{"compound": "Pt₄Si₄TiZr₂", "space_group": "No. 71", "system": "+2.4% uniaxial strain along [010], other dimensions held", "method": "DFT-PBEsol", "electronic DOS in a window of about ±0.4 eV centered on the Fermi energy [states/eV per atom]": 0.419, "strain energy per atom [meV/atom]": 8.527, "applied uniaxial stress (σ > 0 for tension) [GPa]": 7.059}
{"compound": "ordered TiW₀.₅Mo₀.₅Co₄", "space_group": "No. 156", "system": "+1.8% shear strain between [0001] and [1-100]", "method": "DFT-PBEsol", "electronic DOS in a window of about ±0.4 eV centered on the Fermi energy [states/eV per atom]": 1.428, "spin polarization near the Fermi level [%]": -12.04, "highest spin moment of any atom [Bohr magnetons]": 0.785, "strain energy per atom [meV/atom]": 1.055, "shear stress component [GPa]": 1.570}
{"compound": "FOV", "space_group": "No. 92", "method": "OFR2", "electronic DOS in a window of about ±0.4 eV centered on the Fermi energy [states/eV per atom]": 0.528, "spin polarization near the Fermi level [%]": 100, "highest spin moment of any atom [Bohr magnetons]": 1.916}
{"compound": "B₂N₃Sb", "space_group": "No. 176", "method": "DFT (LDA)", "electronic DOS in a window of about ±0.4 eV centered on the Fermi energy [states/eV per atom]": 0.486}
{"compound": "In3B3N4P2", "space_group": "Amm2", "system": "at 5 GPa", "method": "vdW-DF-cx", "remark": "doubtful", "electronic DOS in a window of about ±0.4 eV centered on the Fermi energy [states/eV per atom]": 0.200}
{"compound": "AsS₅W", "space_group": "No. 15", "system": "on the lattice of WPS5", "method": "DFT-HSE06", "electronic DOS in a window of about ±0.4 eV centered on the Fermi energy [states/eV per atom]": 0.287}
{"compound": "C₂MnY", "space_group": "No. 63", "system": "spins up-up-down-down", "method": "DFT-HSE06", "electronic DOS in a window of about ±0.4 eV centered on the Fermi energy [states/eV per atom]": 0.198, "highest spin moment of any atom [Bohr magnetons]": 2.227}
{"compound": "Ag₂AuNi₃Pd₃Sn₆", "space_group": "No. 146", "system": "+1% biaxial strain in the (10-10) plane", "method": "r2SCAN+SOC", "electronic DOS in a window of about ±0.4 eV centered on the Fermi energy [states/eV per atom]": 0.338}
{"compound": "C₃Ge₁₀Sn", "space_group": "No. 44", "method": "DFT-r2SCAN", "electronic DOS in a window of about ±0.4 eV centered on the Fermi energy [states/eV per atom]": 0.170}
{"compound": "ordered RuNi₃Si₁.₅Ge₀.₅", "space_group": "No. 6", "system": "+0.5% biaxial strain in the (100) plane", "method": "DFT-PBEsol", "electronic DOS in a window of about ±0.4 eV centered on the Fermi energy [states/eV per atom]": 0.612, "strain energy per atom [meV/atom]": 0.464, "mean in-plane normal stress in the tension-positive convention [GPa]": 1.227}
{"compound": "Sc4Hf2TlIn", "space_group": "P4/mmm", "system": "+1.5% biaxial strain in the (001) plane, other dimensions held", "method": "DFT-r2SCAN", "electronic DOS in a window of about ±0.4 eV centered on the Fermi energy [states/eV per atom]": 0.972, "strain energy per atom [meV/atom]": 5.041, "mean in-plane normal stress in the tension-positive convention [GPa]": 2.292}
{"compound": "Cu₂FeNiZr₈", "space_group": "No. 89", "method": "DFT-r2SCAN", "electronic DOS in a window of about ±0.4 eV centered on the Fermi energy [states/eV per atom]": 1.166}
{"compound": "Ag₃CuTi₄Zr₄", "space_group": "No. 8", "system": "-1.5% biaxial strain in the (010) plane", "method": "DFT (LDA)", "electronic DOS in a window of about ±0.4 eV centered on the Fermi energy [states/eV per atom]": 0.881}
{"compound": "Fe₄MnPd₄Pt₃", "space_group": "No. 47", "system": "+3% shear strain between [100] and [010]", "method": "DFT-PBEsol", "remark": "not the ground state", "electronic DOS in a window of about ±0.4 eV centered on the Fermi energy [states/eV per atom]": 0.922, "spin polarization near the Fermi level [%]": -39.52, "highest spin moment of any atom [Bohr magnetons]": 3.591, "strain energy per atom [meV/atom]": 5.087, "shear stress component [GPa]": 3.873}
{"compound": "Zn7S5Se2", "space_group": "C2/m", "method": "DFT-r2SCAN", "electronic DOS in a window of about ±0.4 eV centered on the Fermi energy [states/eV per atom]": 0.112}
{"compound": "Co₂MnPt₈", "space_group": "No. 12", "method": "DFT-r2SCAN", "electronic DOS in a window of about ±0.4 eV centered on the Fermi energy [states/eV per atom]": 0.798, "spin polarization near the Fermi level [%]": -17.33, "highest spin moment of any atom [Bohr magnetons]": 3.977}
{"compound": "η-Mn₃N₂", "space_group": "No. 139", "system": "no spin", "method": "DFT-PBEsol", "electronic DOS in a window of about ±0.4 eV centered on the Fermi energy [states/eV per atom]": 1.599, "energy relative to the FM-initialized state [meV per Mn atom]": 169.2}
{"compound": "Al₂C₂Ta", "space_group": "No. 12", "system": "C2/m order", "method": "DFT-PBEsol", "electronic DOS in a window of about ±0.4 eV centered on the Fermi energy [states/eV per atom]": 0.307, "GH [GPa]": 83.73, "Hill Young's modulus EH [GPa]": 218.7, "highest zone-center phonon frequency of the computed cell [cm^-1]": 707.1, "relative energy E_rel (reference: C2/c ordering) [meV/atom]": 3.546, "Poisson's ratio (Hill)": 0.306}
{"compound": "HfMo₂N₄Nb", "space_group": "No. 164", "system": "P-3m1 order with 33% unlike pairs", "method": "AM05", "electronic DOS in a window of about ±0.4 eV centered on the Fermi energy [states/eV per atom]": 0.486}
{"compound": "Ca4Au2O", "space_group": "P21/m", "method": "DFT-PBEsol", "electronic DOS in a window of about ±0.4 eV centered on the Fermi energy [states/eV per atom]": 0.442}
{"compound": "MoNbS₈W₂", "space_group": "No. 156", "system": "-2.4% uniaxial strain along [1-100]", "method": "DFT-r2SCAN", "electronic DOS in a window of about ±0.4 eV centered on the Fermi energy [states/eV per atom]": 0.194}
{"compound": "HfPd", "space_group": "Pmma", "system": "on the lattice of TiPd", "method": "DFT-HSE06", "electronic DOS in a window of about ±0.4 eV centered on the Fermi energy [states/eV per atom]": 0.524}
{"compound": "HfZrW4Mo2C6", "space_group": "Pm", "method": "DFT-PBEsol", "electronic DOS in a window of about ±0.4 eV centered on the Fermi energy [states/eV per atom]": 0.412}
{"compound": "Ag2CuInS4", "space_group": "Fmm2", "method": "DFT-r2SCAN", "electronic DOS in a window of about ±0.4 eV centered on the Fermi energy [states/eV per atom]": 0.622, "relative energy E_rel (reference: I4̄ ordering) [meV/atom]": -0.631}